Computed values

Rb2NaInI4 (P2/m), -1.5% biaxial strain in the (100) plane | DFT-r2SCAN | largest Rb–ligand distance in the first coordination shell 3.717 angstrom | strain perpendicular to the (100) plane 1.786 %
InRb2CsBr4 (P2/m), uniaxial [010] strain of +2.4% | DFT-r2SCAN | largest Rb–ligand distance in the first coordination shell 3.538 angstrom | mean transverse normal strain -0.908 %
SnZnKRb (P2_1/m), biaxial ε∥ = +2.4%, (001) plane | DFT-HSE06 | largest Rb–ligand distance in the first coordination shell 4.622 angstrom | strain perpendicular to the (001) plane -2.688 %
Au2Rb5CsBr4 (C2/m), biaxial ε∥ = -0.5%, (001) plane | DFT-r2SCAN | largest Rb–ligand distance in the first coordination shell 3.518 angstrom | strain perpendicular to the (001) plane 0.610 %
Ga3AlRb4Si2Ge2 (Imm2), uniaxial [001] strain of +2.4% | DFT-r2SCAN | largest Rb–ligand distance in the first coordination shell 4.322 angstrom | mean transverse normal strain -0.356 %
Rb2TeS2 (Cmc21), +3% biaxial strain in the (001) plane | DFT-r2SCAN | largest Rb–ligand distance in the first coordination shell 4.101 angstrom | strain perpendicular to the (001) plane -1.433 %
NbRb2CsSe3Te (Cm), uniaxial [010] strain of +3% | DFT-HSE06 | largest Rb–ligand distance in the first coordination shell 3.827 angstrom
K3RbGe2As4 (Cm), -1% uniaxial strain along [100] | DFT-r2SCAN | largest Rb–ligand distance in the first coordination shell 3.659 angstrom | mean transverse normal strain 0.242 %
BiLi2RbBr3Cl3 (P1), biaxial ε∥ = -0.5%, (100) plane | DFT-r2SCAN | largest Rb–ligand distance in the first coordination shell 3.570 angstrom | strain perpendicular to the (100) plane 0.383 %
KRbSb2S4 (C2), biaxial ε∥ = -0.8%, (001) plane | DFT-HSE06 | largest Rb–ligand distance in the first coordination shell 3.348 angstrom | strain perpendicular to the (001) plane 0.305 %
RbInSe (Cmcm), +1% uniaxial strain along [010] | DFT-r2SCAN | largest Rb–ligand distance in the first coordination shell 4.399 angstrom | mean transverse normal strain -0.169 %
MgNaRbO2 (C2/c), biaxial ε∥ = -1.5%, (001) plane | DFT-r2SCAN | largest Rb–ligand distance in the first coordination shell 3.251 angstrom | strain perpendicular to the (001) plane 1.206 %
CsRb3Sr2Ca2As4 (Fmm2) | DFT-r2SCAN | largest Rb–ligand distance in the first coordination shell 3.513 angstrom
Rb2NaRhI4Br2 (C2/m), at 2 GPa | DFT-r2SCAN | largest Rb–ligand distance in the first coordination shell 3.927 angstrom | volume change -13.89 %